Simulation summary

Q: What does r2SCAN meta-GGA give for Mn5Ru6Ga in Cmmm?
A: The volume is 13.4 Å³ per atom.

Q: What does r2SCAN+rVV10 give for K3PrTm2Se6 in C2/m (remark: 4f levels left out)?
A: The energy above hull is 8 meV/atom and the density is 5.15 g/cm³.